Simulation summary

According to PBEsol, HgRh2NiC (space group P4/mmm) has an elastic constant C33 of 330.9 GPa, an elastic constant C44 of 75.39 GPa, a Poisson's ratio (Hill average) of 0.335, a longitudinal speed of sound in a polycrystal of 5.310 km/s, a transverse speed of sound in a polycrystal of 2.644 km/s and an elastic Debye temperature of 378.4 K.
At the PBEsol level, Rb2Ba2BiSb (space group P-4m2) shows an elastic constant C33 of 32.65 GPa, an elastic constant C44 of 6.56 GPa, a Poisson's ratio (Hill average) of 0.314, a longitudinal speed of sound in a polycrystal of 2.566 km/s, a transverse speed of sound in a polycrystal of 1.336 km/s and an elastic Debye temperature of 122.1 K.
At the PBEsol level, Sc3MoRu4 (space group P4/mmm) shows an elastic constant C33 of 301.3 GPa, an elastic constant C44 of 75.66 GPa, a Poisson's ratio (Hill average) of 0.306, a longitudinal speed of sound in a polycrystal of 5.819 km/s, a transverse speed of sound in a polycrystal of 3.075 km/s and an elastic Debye temperature of 410.6 K.
At the PBEsol level, Sr2RuGaN (space group P4/mmm, tetragonal) shows an elastic constant C33 of 325.2 GPa, an elastic constant C44 of 38.43 GPa, a Drude plasma energy (mean over directions) of 4.362 eV, a Drude plasma energy (in the basal plane) of 4.306 eV, a Drude plasma energy (along c) of 4.474 eV and a resistivity times mean free path, ρλ (mean over directions) of 16.81 10⁻¹⁶ Ω m².
At the PBEsol level, Y2ScGa6 (space group P6/mmm, hexagonal) shows an elastic constant C33 of 61.77 GPa, an elastic constant C44 of 60.56 GPa, a Poisson's ratio (Hill average) of 0.242, a longitudinal speed of sound in a polycrystal of 4.735 km/s, a transverse speed of sound in a polycrystal of 2.762 km/s and an elastic Debye temperature of 339.4 K.
According to HSE06, Nb2Pt (space group I4/mcm, tetragonal) has an elastic constant C33 of 467.2 GPa, an elastic constant C44 of 110.5 GPa, a Poisson's ratio (Hill average) of 0.304, a longitudinal speed of sound in a polycrystal of 5.566 km/s, a transverse speed of sound in a polycrystal of 2.954 km/s and an elastic Debye temperature of 378.5 K.
At the PBEsol level, Ba2NiZnAs2 (space group P-6m2, hexagonal) shows an elastic constant C33 of 80.90 GPa, an elastic constant C44 of 31.41 GPa, a Drude plasma energy (mean over directions) of 2.670 eV, a Drude plasma energy (in the basal plane) of 3.097 eV, a resistivity times mean free path, ρλ (mean over directions) of 23.89 10⁻¹⁶ Ω m² and a resistivity times mean free path, ρλ (in the basal plane) of 19.17 10⁻¹⁶ Ω m².
At the PBEsol level, YHfAs (space group P4/nmm, tetragonal) shows an elastic constant C33 of 198.7 GPa, an elastic constant C44 of 61.18 GPa, a Drude plasma energy (mean over directions) of 3.536 eV, a Drude plasma energy (in the basal plane) of 4.033 eV, a Drude plasma energy (along c) of 2.232 eV and a resistivity times mean free path, ρλ (mean over directions) of 14.71 10⁻¹⁶ Ω m².
At the PBEsol level, barium indate (space group P4/mmm, tetragonal) shows an elastic constant C33 of 128.9 GPa, an elastic constant C44 of 36.92 GPa and a Poisson's ratio (Hill average) of 0.375.
At the PBEsol level, PtCd3 (space group P4/mmm, tetragonal) shows an elastic constant C33 of 105.8 GPa, an elastic constant C44 of 14.49 GPa, a Poisson's ratio (Hill average) of 0.402 and a longitudinal speed of sound in a polycrystal of 3.153 km/s.
According to PBEsol, SrPd2SiAs (space group I4mm, tetragonal) has an elastic constant C33 of 162.2 GPa, an elastic constant C44 of 53.87 GPa, a Drude plasma energy (mean over directions) of 4.602 eV, a Drude plasma energy (in the basal plane) of 4.001 eV, a Drude plasma energy (along c) of 5.615 eV and a resistivity times mean free path, ρλ (mean over directions) of 14.13 10⁻¹⁶ Ω m².
According to r²SCAN, SrCdCu2As2 (space group P-3m1, trigonal) has an elastic constant C33 of 86.29 GPa, an elastic constant C44 of 9.98 GPa, a Poisson's ratio (Hill average) of 0.383, a longitudinal speed of sound in a polycrystal of 3.806 km/s, a transverse speed of sound in a polycrystal of 1.659 km/s and an elastic Debye temperature of 206.5 K.
According to HSE06, Nb2PtPd (space group P4/mmm, tetragonal) has an elastic constant C33 of 400.7 GPa, an elastic constant C44 of 139.4 GPa and a Poisson's ratio (Hill average) of 0.311.
According to HSE06, LaRhSiN (space group P4/nmm, tetragonal) has an elastic constant C33 of 336.0 GPa, an elastic constant C44 of 81.62 GPa, a Poisson's ratio (Hill average) of 0.279, a longitudinal speed of sound in a polycrystal of 6.151 km/s, a transverse speed of sound in a polycrystal of 3.407 km/s and an elastic Debye temperature of 446.1 K.
At the HSE06 level, BaYPd2Ga2 (space group P-3m1, trigonal) shows an elastic constant C33 of 64.98 GPa, an elastic constant C44 of 5.15 GPa, a Poisson's ratio (Hill average) of 0.410, a longitudinal speed of sound in a polycrystal of 3.359 km/s, a transverse speed of sound in a polycrystal of 1.310 km/s and an elastic Debye temperature of 153.9 K.
According to PBEsol, V3TaRu2 (space group P4/mmm) has an elastic constant C33 of 371.4 GPa, an elastic constant C44 of 83.67 GPa, a Drude plasma energy (mean over directions) of 4.469 eV, a Drude plasma energy (in the basal plane) of 4.584 eV, a Drude plasma energy (along c) of 4.231 eV and a resistivity times mean free path, ρλ (mean over directions) of 8.578 10⁻¹⁶ Ω m².
According to PBEsol, Hf3W2 (space group R-3m, rhombohedral) has an elastic constant C33 of 279.1 GPa, an elastic constant C44 of 65.70 GPa, a Poisson's ratio (Hill average) of 0.295, a longitudinal speed of sound in a polycrystal of 4.039 km/s, a transverse speed of sound in a polycrystal of 2.176 km/s and an elastic Debye temperature of 272.0 K.
According to PBEsol, HfTiP (space group P-62m) has an elastic constant C33 of 284.4 GPa, an elastic constant C44 of 125.3 GPa, a Poisson's ratio (Hill average) of 0.252, a longitudinal speed of sound in a polycrystal of 5.853 km/s, a transverse speed of sound in a polycrystal of 3.371 km/s and an elastic Debye temperature of 445.7 K.
At the PBEsol level, BaHfF6 (space group R-3m) shows an elastic constant C33 of 98.21 GPa, an elastic constant C44 of 14.99 GPa, a Poisson's ratio (Hill average) of 0.323, a longitudinal speed of sound in a polycrystal of 3.748 km/s, a transverse speed of sound in a polycrystal of 1.916 km/s and an elastic Debye temperature of 257.7 K.
According to HSE06, RuPt2AgAl2 (space group P-4m2, tetragonal) has an elastic constant C33 of 173.9 GPa, an elastic constant C44 of 43.43 GPa, a Poisson's ratio (Hill average) of 0.424, a longitudinal speed of sound in a polycrystal of 4.234 km/s, a transverse speed of sound in a polycrystal of 1.537 km/s and an elastic Debye temperature of 200.5 K.
At the PBEsol level, LaHfNi2Ge2 (space group P-3m1, trigonal) shows an elastic constant C33 of 163.4 GPa, an elastic constant C44 of 62.56 GPa, a Drude plasma energy (mean over directions) of 3.362 eV, a Drude plasma energy (in the basal plane) of 3.237 eV, a Drude plasma energy (along c) of 3.600 eV and a resistivity times mean free path, ρλ (mean over directions) of 17.53 10⁻¹⁶ Ω m².
At the HSE06 level, Zr2Ir3In2 (space group R-3m, rhombohedral) shows an elastic constant C33 of 257.9 GPa, an elastic constant C44 of 52.13 GPa, a Poisson's ratio (Hill average) of 0.331, a longitudinal speed of sound in a polycrystal of 4.504 km/s, a transverse speed of sound in a polycrystal of 2.265 km/s and an elastic Debye temperature of 283.9 K.
According to PBEsol, Ti5Rh3 (space group P4/mmm, tetragonal) has an elastic constant C33 of 245.2 GPa, an elastic constant C44 of 86.19 GPa, a Poisson's ratio (Hill average) of 0.337, a longitudinal speed of sound in a polycrystal of 5.909 km/s, a transverse speed of sound in a polycrystal of 2.928 km/s and an elastic Debye temperature of 398.7 K.
According to HSE06, ScTiN (space group P-6m2) has an elastic constant C33 of 281.2 GPa, an elastic constant C44 of 61.97 GPa, a Poisson's ratio (Hill average) of 0.220, a longitudinal speed of sound in a polycrystal of 7.877 km/s, a transverse speed of sound in a polycrystal of 4.717 km/s and an elastic Debye temperature of 648.4 K.